Computed values

| Formula | Space group | System | Theory | Remark | Result |
|---|---|---|---|---|---|
| Mg2SiO4 | Cmc2_1 | bismuth on the magnesium site (Bi_Mg) (4-fold site), sublattice concentration 1/20 | DFT-HSE06 | - | a-axis lattice constant 2.843 Å; length of lattice vector b 9.514 Å; unit cell dimension c 9.347 Å; mean distance between the dopant and its 4 nearest neighbours 2.356 Å; ΔV_atom/V_atom 4.482 % |
| HfNi2As2 | P-3m1 | (11-20) surface, 7.9 Å film | DFT-HSE06 | doubtful: it includes the strain energy of another functional's geometry | γ_surf 1.3 J/m^2 |
| W3Mo3Cr2N8 | P3m1 | - | DFT-r2SCAN | - | bulk modulus B 373 GPa |
| Sr2Zn5Sn3 | P4mm | neutral Sn vacancy (site 2 of 3), 30-atom cell | DFT-r2SCAN | - | DOS near EF (about ±0.4 eV) 0.310 states/eV per atom |
| TaCu2Al | P4mm | - | DFT-PBEsol | - | θD from elastic constants 369.7 K |
| CdZn2Te3 | Cmc21 | (100) surface, 6.6 Å film | HSEsol | - | calculated band-gap energy 2.9 eV |
| AuAg | Imma | (001) surface, 12.1 Å slab | EAM (force field) | - | γ_surf 1.0 J/m^2 |
| HfCo4As2 | P4_2/mnm | - | PET-OMat-S (machine-learned potential) | - | second-order elastic constant C44 86.66 GPa; ν_VRH 0.314; longitudinal acoustic velocity (polycrystalline average) 5.196 km s⁻¹; S-wave velocity of the polycrystalline material 2.704 km s⁻¹; θD from elastic constants 382.2 K |
| Y3CuAl3Si2 | P-62m | (10-10) surface, 11.9 Å slab | HISS | doubtful | DOS near EF (about ±0.2 eV) 0.384 states/eV per atom |
| CrAuF6 | R-3 | neutral missing gold atom (v_Au), 32-atom supercell, elemental reference states | DFT-PBEsol | - | defect formation enthalpy ΔHf -0.3 eV |
| YAuCuSi2 | - | (100)-oriented film, ca. 10 Å thick | HISS | - | DOS near EF (about ±0.2 eV) 0.261 states/eV per atom |
| CePdSb | P6_3/mmc | - | DFT-PBEsol | - | bulk modulus B 85 GPa |
| Y3BiTe2 | C2/m | - | PET-OMat-S (machine-learned potential) | - | cell volume per atom 30 Å³ per atom |
| Mg4In3 | P63/m | Pb substituting for Mg (next to 9 In and 3 Mg), 1 in 16 | DFT-r2SCAN | doubtful | substitution energy 0.5 eV |
| Ta2W2SSe7 | P3m1 | bismuth on the selenium site (Bi_Se) (site 3 of 7), sublattice concentration 1/21 | MS0 | - | DOS near EF (about ±0.4 eV) 0.480 states/eV per atom |
| Ir2BiSbSe2 | P21 | - | DFT-r2SCAN | - | hole eff. mass (directional harmonic avg.) 0.373 m_0; median energy of optical transitions 3.247 eV; enthalpy of mixing ΔH_mix from the P213 end members IrBiSe and IrSbSe 5.485 meV/atom |
| ilmenite-type ZnGeO3 | R-3 | - | DFT-HSE06 | - | calculated smallest valence-to-conduction band gap at the same k-point 4.631 eV |
| H4MnPO5F | P-1 | - | r2SCANh | - | calculated width of the largest electronic gap close to EF 4.490 eV; calculated energy of the lowest unoccupied state relative to the highest occupied state 4.490 eV; largest local magnetic moment (spin contribution) 4.619 Bohr magnetons |
| MgHfZrZn | P4mm | (110) surface, 8.7 Å slab | HISS+SOC | doubtful: it includes the strain energy of another functional's geometry | γ_surf 1.6 J/m^2 |
| In3AlP3Sb | Cm | neutral H interstitial, 32-atom cell, from the pure elements | DFT-HSE06 | doubtful: it includes the strain energy of another functional's geometry | defect formation enthalpy ΔHf 1.6 eV |
| alpha-WP2 | - | bismuth on the phosphorus site (Bi_P) (6-fold site), sublattice concentration 1/24 | optPBE-vdW | doubtful: it includes the strain energy of another functional's geometry | substitution energy 3.1 eV |
| Ca2NbN3 | C2/c | (100) surface, 9.2 Å slab | DFT (LDA) | - | IP 4.7 eV |
| WMoS3Te | Pm | 2D slab, 2 layers thick | HSE06+D3 | - | cleaving energy 0.4 J/m^2 |
| ordered GeS0.25Te0.75 | Cm | neutral interstitial oxygen (O_i), 32-atom supercell, elemental reference states | r2SCAN+rVV10 | - | defect formation enthalpy ΔHf -0.7 eV |
| PbTiO3 | P2_1/m | - | HSE12 | - | me* 0.71 m_0 |
| MgPb4Se5 | C2/m | - | DFT-r2SCAN | - | a-axis lattice constant 7.388 Å; length of lattice vector b 4.257 Å; unit cell dimension c 17.78 Å |
| CrRu2 | P6_3/mmc | - | DFT-r2SCAN | doubtful: it includes the strain energy of another functional's geometry | ΔHf 0.2 eV/atom |
| ZrCu2Ga | Fm-3m | - | SevenNet-0 (machine-learned potential) | - | ΔHf -0.3 eV/atom |
| Hg2ZnTe3 | Cc | - | DFT-HSE06 | - | ΔHf -0.4 eV/atom |
| Ba3Zr2TaO9 | P-3m1 | Hf substituting for Zr, 1 in 4 | r2SCAN+SOC | - | DOS near EF (about ±0.4 eV) 0.187 states/eV per atom |
| InGa3Al3Sb7 | Imm2 | neutral missing gallium atom (v_Ga) (site 1 of 3), 28-atom supercell, elemental reference states | DFT-HSE06 | doubtful: it includes the strain energy of another functional's geometry | defect formation enthalpy ΔHf 3.1 eV |
| Cr2Rh | Fd-3m | - | HSE12s | - | DOS near EF (about ±0.4 eV) 0.457 states/eV per atom |